Q: What does r²SCAN give for AlIn₃N₂AsP (P1)?
A: The P–neighbour distance averaged over the 4 closest atoms is 2.518 angstrom.

Task: estimate the r²SCAN result for Al₂Ga₃N₂Sb₂P (Cm).
Answer: P–neighbour distance averaged over the 4 closest atoms 2.386 angstrom and Sb–neighbour distance averaged over the 4 closest atoms 2.609 angstrom

Q: What does r²SCAN give for In6Ga2As4SbP3 (Fmm2)?
A: The P–neighbour distance averaged over the 4 closest atoms is 2.543 angstrom.